Computed values

With r2SCAN+rVV10, we obtain for MgCaSe<sub>2</sub> (space group R-3m) a calculated energy gap of 2.83 eV.
Calculations on SLAO (SrLaAlO<sub>4</sub>) (space group P4<sub>2</sub>/nmc) with DFT-HSE06 yield a calculated energy gap of 4.72 eV.
Calculations on Ge<sub>9</sub>O<sub>16</sub> (space group P1) with DFT-HSE06 yield a calculated minimum direct band gap of 1.82 eV.
With DFT-r2SCAN, we obtain for the (11-23) surface of Ra7Ba25O32 (space group R-3m) a γ<sub>surf</sub> of 0.57 J m⁻².
Calculations on KTlLa4O4Te3 (space group I4mm) with DFT-r2SCAN yield a magnetic moment per atom of 0.00 Bohr magnetons per atom.
Calculations on KTl5In6Se12 (space group P4/nbm) with DFT-HSE06 yield a calculated energy gap of 1.30 eV.
With DFT-r2SCAN, we obtain for CsBa2W2ReO12 (space group P-1) a V/N of 18.0 Å³/atom.
Calculations on wurtzite beryllium telluride (space group P6<sub>3</sub>mc) with r2SCAN+rVV10 yield a magnetic moment per atom of 0.00 Bohr magnetons per atom.
With DFT-r2SCAN, we obtain for a SmBS<sub>3</sub>(100) slab (space group Pna2<sub>1</sub>) a γ<sub>surf</sub> of 0.44 J m⁻².
Calculations on Ag<sub>2</sub>PtS (space group Cmcm) with DFT-r2SCAN yield a magnetic moment per atom of 0.00 Bohr magnetons per atom.
Calculations on ordered MgSn<sub>0.25</sub>Ge<sub>2.75</sub>Se<sub>6</sub> (space group P312) with r2SCAN+rVV10 yield an E<sub>f</sub> of -0.50 eV per atom.
In experiments on CdSe (P63mc), the density is 5.66 g/cm³ and the cohesive energy is 108.8 kcal/mol (atomization energy per formula unit). Calculations on rock salt cadmium selenide with r2SCAN+rVV10 yield a mass density of 7.03 g/cm^3, a decomposition energy ΔE<sub>d</sub> (compound minus competing phases) of 59 meV atom⁻¹ and a cohesive energy of the solid of 2.68 eV per atom.
Calculations on Au<sub>8</sub>Sc<sub>6</sub>SrKGe<sub>8</sub> (space group P31m) with DFT-r2SCAN yield a calculated energy gap of 0.00 eV.
Calculations on Sr16PdTi7O32 (space group P4/mmm) with r2SCANh yield a V/N of 13.5 Å³/atom.
In the lab, PbF2 (Fm-3m) shows a density of 7.79 g/cm³ (fluorite, 300 K, X-ray density). In the lab, PbF2 (phase not stated) shows a cohesive energy of 244.2 kcal/mol. Calculations on β-lead(II) fluoride with DFT-r2SCAN yield a mass density of 7.84 g/cm^3, a decomposition energy ΔE<sub>d</sub> (compound minus competing phases) of -196 meV atom⁻¹ and a cohesive energy of the solid of 4.08 eV per atom.
Calculations on In<sub>2</sub>CuSr<sub>5</sub> (space group Ima2) with DFT-r2SCAN yield a highest magnetic moment on any atom of 0.09 Bohr magnetons, a magnetization of 0.01 T, an abs(P(E<sub>F</sub>)) of 25 % and an energy by which FM order is favored over the best competing order of 20 meV per magnetic atom.
With an estimate of Ce³⁺'s light (r2SCAN+U ΔSCF and a learned potential's force constants), we obtain for InBaI<sub>3</sub> (space group P2<sub>1</sub>/c) an estimated Ce³⁺ Stokes shift of 0.15 eV and an estimated bandwidth of each component of the Ce³⁺ emission doublet at 300 K of 149 meV.
Calculations on the (01-15) surface of Cu2CdGe3S8 (space group R-3m) (another cut) with DFT-r2SCAN (remark: may be polar) yield a γ<sub>surf</sub> of 0.44 J m⁻².
Calculations on TaAgS<sub>2</sub> (space group P6<sub>3</sub>mc) with r2SCAN+rVV10 yield a shear modulus of elasticity of 42 GPa and an elastic modulus (E) of 112 GPa.
Calculations on Ba2ThPd3 (space group Immm) with DFT-r2SCAN yield an E<sub>f</sub> of -0.63 eV per atom.
With DFT-r2SCAN, we obtain for ZrSn(BO3)2 (space group R-3) a shear modulus of elasticity of 46 GPa and an elastic modulus (E) of 121 GPa.
With r2SCAN+rVV10, we obtain for Co2TaTe2 (space group Pnma) an energy by which FM order is favored over the best competing order of -20 meV per magnetic atom.
With DFT-r2SCAN, we obtain for GaAl5O9 (space group P-3) an E<sub>f</sub> of -3.10 eV per atom.
With DFT-HSE06, we obtain for TiMgCu<sub>2</sub>Sr<sub>2</sub>S<sub>6</sub> (space group P2<sub>1</sub>/c) a calculated minimum direct band gap of 1.34 eV and a calculated band gap including spin-orbit coupling of 1.11 eV.
Calculations on WLuN<sub>3</sub> (space group P2<sub>1</sub>/m) with DFT-r2SCAN yield an E<sub>f</sub> of -1.18 eV per atom.
With DFT-r2SCAN, we obtain for La2AsO2 (space group P-3m1) an E<sub>f</sub> of -2.87 eV per atom.
Calculations on a SnTiOs<sub>2</sub>(211) slab (space group Fm-3m) with r2SCAN+rVV10 yield a γ<sub>surf</sub> of 2.88 J m⁻².
Calculations on Zr3Co39Ga38 (space group P4) with DFT-r2SCAN yield a mass density of 8.94 g/cm^3, a decomposition energy ΔE<sub>d</sub> (compound minus competing phases) of 46 meV atom⁻¹, a cohesive energy of the solid of 4.05 eV per atom and a DOS(E<sub>F</sub>) of 0.30 per eV per atom.
Calculations on W<sub>3</sub>Sc<sub>7</sub>O<sub>20</sub> (space group P2<sub>1</sub>2<sub>1</sub>2) with r2SCAN+U yield a mass density of 5.64 g/cm^3 and a decomposition energy ΔE<sub>d</sub> (compound minus competing phases) of 35 meV atom⁻¹.
With DFT-r2SCAN, we obtain for a LuMoP<sub>3</sub>O<sub>12</sub>(10-11) slab (space group R3c) (remark: may be polar) a γ<sub>surf</sub> of 0.85 J m⁻².
Calculations on Ca2CdZnAs2S (space group R3m) with r2SCAN+rVV10 yield a magnetic moment per atom of 0.00 Bohr magnetons per atom.
Calculations on Zr<sub>2</sub>RbN<sub>3</sub> (space group P-3m1) with r2SCANh yield a V/N of 14.8 Å³/atom.